compound & symmetry & system & theory & result \\
\hline
(010)-oriented monoclinic NaAuSe₂ surface & P2₁/c & slab thickness = 4.2 Å & r2SCAN meta-GGA & nearest-neighbor distance averaged over all atoms 2.532 Å; slab thickness between the outermost nuclei 4.150 Å; smallest interatomic separation 2.421 Å \\
(0001)-oriented rhombohedral MoPd₂ surface & R3̄m & slab thickness = 6.7 Å & r2SCAN meta-GGA & nearest-neighbor distance averaged over all atoms 2.713 Å; slab thickness between the outermost nuclei 4.378 Å; smallest interatomic separation 2.713 Å \\
(101̄0)-oriented hexagonal barium oxide surface & P6₃/mmc & slab thickness = 11.7 Å & HSE06 hybrid DFT & nearest-neighbor distance averaged over all atoms 2.554 Å; slab thickness between the outermost nuclei 9.165 Å; smallest interatomic separation 2.525 Å \\
(001)-oriented orthorhombic ZrMoGe surface & Pnma & slab thickness = 16.6 Å & r2SCAN meta-GGA & nearest-neighbor distance averaged over all atoms 2.644 Å; slab thickness between the outermost nuclei 14.99 Å; smallest interatomic separation 2.560 Å \\
(110)-oriented orthorhombic AgCu₅ surface & Amm2 & slab thickness = 6.7 Å & r2SCAN meta-GGA & nearest-neighbor distance averaged over all atoms 2.448 Å; slab thickness between the outermost nuclei 5.725 Å; smallest interatomic separation 2.382 Å \\
(110)-oriented tetragonal TiMo₂ surface & I4/mmm & slab thickness = 8.8 Å & r2SCAN meta-GGA & nearest-neighbor distance averaged over all atoms 2.616 Å; slab thickness between the outermost nuclei 6.504 Å; smallest interatomic separation 2.574 Å \\
orthorhombic Si₂Te & Cmcm & free-standing 2D crystal, 2-layer stack & r2SCAN+rVV10 & nearest-neighbor distance averaged over all atoms 2.416 Å; thickness between the outermost atoms 17.42 Å; mean interlayer distance 10.17 Å \\
CaIrSn & P4/nmm & (100) surface, 6.6 Å film & r2SCAN meta-GGA & nearest-neighbor distance averaged over all atoms 2.734 Å; slab thickness between the outermost nuclei 4.932 Å; smallest interatomic separation 2.612 Å \\
(112̄0)-oriented rhombohedral Al₅PAsSb₃ surface & R3m & slab thickness = 8.4 Å & HSE06 hybrid DFT & nearest-neighbor distance averaged over all atoms 2.496 Å; slab thickness between the outermost nuclei 7.208 Å; smallest interatomic separation 2.319 Å \\
(101̄1)-oriented diyttrium carbide electride surface & R3̄m & slab thickness = 12.2 Å & r2SCAN meta-GGA & nearest-neighbor distance averaged over all atoms 2.418 Å; slab thickness between the outermost nuclei 10.73 Å; smallest interatomic separation 2.344 Å \\
Zr3Se & I-4 & (110) surface, 7.8 Å film & r2SCAN meta-GGA & nearest-neighbor distance averaged over all atoms 2.771 Å; slab thickness between the outermost nuclei 5.832 Å; smallest interatomic separation 2.698 Å \\
(010)-oriented monoclinic In₂AlBSb₄ surface & Cm & slab thickness = 8.6 Å & r2SCAN meta-GGA & nearest-neighbor distance averaged over all atoms 2.509 Å; slab thickness between the outermost nuclei 7.806 Å; smallest interatomic separation 2.254 Å \\
(112̄0)-oriented rhombohedral Zr₂GaC surface & R3̄m & slab thickness = 9.9 Å & r2SCAN meta-GGA & nearest-neighbor distance averaged over all atoms 2.384 Å; slab thickness between the outermost nuclei 8.217 Å; smallest interatomic separation 2.169 Å \\
(010)-oriented orthorhombic Pt₆NiZn₂ surface & Fmmm & slab thickness = 11.2 Å & DFT (PBEsol) & nearest-neighbor distance averaged over all atoms 2.599 Å; slab thickness between the outermost nuclei 9.088 Å; smallest interatomic separation 2.573 Å \\
monoclinic HfZrS₂Te₂ & P2/m & free-standing 2D crystal, 2-layer stack & r2SCAN+D3(BJ) & nearest-neighbor distance averaged over all atoms 2.654 Å; thickness between the outermost atoms 10.26 Å; mean interlayer distance 6.501 Å \\
trigonal InGeTe₃ & P3̄1m & free-standing 2D crystal, 4-layer stack & r2SCAN+D3(BJ) & nearest-neighbor distance averaged over all atoms 2.628 Å; thickness between the outermost atoms 25.31 Å; mean interlayer distance 7.171 Å \\
(101̄0)-oriented rhombohedral YRh₄Ga₂Al surface & R3̄m & slab thickness = 3.7 Å & r2SCAN meta-GGA & nearest-neighbor distance averaged over all atoms 2.492 Å; slab thickness between the outermost nuclei 3.940 Å; smallest interatomic separation 2.370 Å \\
(001)-oriented tetragonal MnGaGe surface & I4/mmm & slab thickness = 5.7 Å & DFT (PBEsol) & nearest-neighbor distance averaged over all atoms 2.601 Å; slab thickness between the outermost nuclei 3.698 Å; smallest interatomic separation 2.562 Å \\
(001)-oriented monoclinic niobium dioxide surface & P2₁/c & slab thickness = 7.6 Å & r2SCAN meta-GGA & nearest-neighbor distance averaged over all atoms 1.926 Å; slab thickness between the outermost nuclei 7.016 Å; smallest interatomic separation 1.876 Å \\
V & Im-3m & (11-20) surface, 10.7 Å film & r2SCAN meta-GGA & nearest-neighbor distance averaged over all atoms 2.496 Å; slab thickness between the outermost nuclei 8.146 Å; smallest interatomic separation 2.477 Å \\
(010)-oriented monoclinic Al₅P₂As₂Sb surface & Cm & slab thickness = 4.0 Å & HSE06 hybrid DFT & nearest-neighbor distance averaged over all atoms 2.360 Å; slab thickness between the outermost nuclei 3.245 Å; smallest interatomic separation 2.285 Å \\
(112̄0)-oriented rhombohedral ordered InAs₀.₄Sb₀.₆ surface & R3̄m & slab thickness = 8.2 Å & DFT (PBEsol) & nearest-neighbor distance averaged over all atoms 2.790 Å; slab thickness between the outermost nuclei 7.766 Å; smallest interatomic separation 2.638 Å \\
(100)-oriented triclinic Li₂TlMnBr₆ surface & P1̄ & slab thickness = 5.2 Å & r2SCAN meta-GGA & nearest-neighbor distance averaged over all atoms 2.555 Å; slab thickness between the outermost nuclei 4.208 Å; smallest interatomic separation 2.441 Å \\
In4GaP4As & Imm2 & (010) surface, 6.2 Å film & DFT (PBEsol) & nearest-neighbor distance averaged over all atoms 2.496 Å; slab thickness between the outermost nuclei 4.824 Å; smallest interatomic separation 2.361 Å \\